Calculated properties

formula; space group; case; theory; remark; result
Mg6CdZnS8; P4/mmm; -; r2SCAN meta-GGA; -; "a 5.235 Å; lattice parameter c 10.42 Å"
Pd2NiF8; C2/m; -; r2SCAN meta-GGA; not the ground state; "a 8.955 Å; lattice parameter b 6.577 Å; lattice parameter c 4.509 Å; mass per unit volume 5.305 g/cc; avg. NN distance r_NN 1.947 Å; lattice angle β of the conventional cell 93.38 °"
Hf3ZrTiSe10; -; Se-site Cl (site 2 of 10) in a sheet, 1 in 20; r2SCAN meta-GGA; -; "a 3.734 Å; lattice parameter b 16.28 Å; out-of-plane distance between the outermost atoms 3.283 Å; mean dopant-site bond length (CN = 3) 2.669 Å; areal strain based on area per atom -0.521 %"
wurtzite CdSe; P63mc; Ga substituting for Cd, 1 in 18; r2SCAN meta-GGA; -; "a 4.335 Å; lattice parameter c 7.079 Å; change in average atomic volume -0.190 %"
Ta2Pt; I4/mcm; Ta-site Hf, 1 in 16; r2SCAN meta-GGA; -; "a 6.407 Å; lattice parameter c 5.177 Å; mean dopant-site bond length (CN = 15) 3.135 Å; change in average atomic volume 0.613 %"
BaRhCu2; R-3m; -; r2SCAN meta-GGA; -; "a 4.300 Å; lattice parameter c 16.16 Å; mass per unit volume 7.069 g/cc; avg. NN distance r_NN 2.627 Å; shortest interatomic distance d_min 2.502 Å"
ZrNi3S3; R-3; Ni-site Pd, 1 in 12; DFT (PBEsol); -; "a 6.285 Å; lattice parameter c 17.99 Å; mean dopant-site bond length (CN = 4) 2.370 Å; change in average atomic volume 1.623 %"
Pb4Cd3SeTe6; P-1; Cd-site Ga (site 2 of 2), 1 in 6; r2SCAN meta-GGA; -; "a 4.455 Å; lattice parameter b 7.662 Å; lattice parameter c 13.30 Å; mean dopant-site bond length (CN = 6) 3.053 Å; change in average atomic volume -0.593 %"
NbWV2S8; Imm2; P substituting for S (site 2 of 4), 1 in 16; r2SCAN+D3(BJ); -; "a 3.251 Å; lattice parameter b 23.94 Å; lattice parameter c 5.638 Å; mean dopant-site bond length (CN = 3) 2.282 Å; change in average atomic volume 1.183 %"
TiAu2; I4/mmm; Ti-site Rh, 1 in 9; DFT (PBEsol); -; "a 3.405 Å; lattice parameter c 8.481 Å; mean dopant-site bond length (CN = 10) 2.826 Å; change in average atomic volume -0.340 %"
ZrPtIn5; P4/mmm; -; r2SCAN meta-GGA; -; "a 4.627 Å; lattice parameter c 7.258 Å"
RaCa2As2; P-3m1; -; HSE06 hybrid DFT; -; "a 4.916 Å; lattice parameter c 8.195 Å; mass per unit volume 4.415 g/cc; avg. NN distance r_NN 3.081 Å; shortest interatomic distance d_min 2.961 Å"
Sc2ZrGa2; P4/mbm; Ga-site Si, 1 in 12; r2SCAN meta-GGA; -; "a 7.599 Å; lattice parameter c 3.452 Å; mean dopant-site bond length (CN = 11) 2.956 Å; change in average atomic volume -0.516 %"
BaPd2GeAs; I4/mmm; -; r2SCAN meta-GGA; -; "a 4.448 Å; lattice parameter c 21.29 Å; mass per unit volume 7.846 g/cc; avg. NN distance r_NN 2.744 Å; shortest interatomic distance d_min 2.549 Å"
Ba6PtAs2; P-1; Pt-site Co, 1 in 4; r2SCAN meta-GGA; -; "a 4.710 Å; lattice parameter b 9.688 Å; lattice parameter c 10.67 Å; mean dopant-site bond length (CN = 6) 3.071 Å; change in average atomic volume -0.358 %"
KUO3; Pm-3m; Mo substituting for U, 1 in 7; DFT (PBEsol); -; "a 4.227 Å; mean dopant-site bond length (CN = 6) 2.047 Å; change in average atomic volume -3.990 %"